Computed values

* hafnon (HfSiO$_{4}$), v$_{\mathrm{O}}$-H$_{\mathrm{i}}$ associate, charge -2, spin 1/2, about C1 symmetry, nucleus: Hf with 1 H at 2.02 Å and 7 O at 2.09 to 2.33 Å, 3.13 Å from the atom with the most spin: HSE (remark: hardly checked against measurements for such a metal; the orbital term is left out, and may be large; the isotropic part lacks core polarization) smallest-magnitude principal value of the ¹⁷⁷Hf hyperfine tensor 61.6 MHz, ¹⁷⁷Hf HFC principal value A$_{ii}$ (second largest in magnitude) 66.9 MHz, largest-magnitude principal value of the ¹⁷⁷Hf hyperfine tensor 87.4 MHz
* the reaction 3/2 [RhCl(CO)2]2(g) + 11/2 SiH4(g) → Rh3Si4(s) + 3/2 SiCl2(g) + 6 CO(g) + 11 H2(g): optB88-vdW//rev-vdW-DF2 (remark: this method missed its lab check, putting depositions too far uphill) reaction energy (electronic) -0.52 eV, reaction free energy ΔG(T = 200 °C, p$_{i}$ = 1 bar for each gas) -7.98 eV, reaction free energy ΔG(T = 300 °C, p$_{i}$ = 1 bar for each gas) -9.37 eV, reaction free energy ΔG(T = 400 °C, p$_{i}$ = 1 bar for each gas) -10.78 eV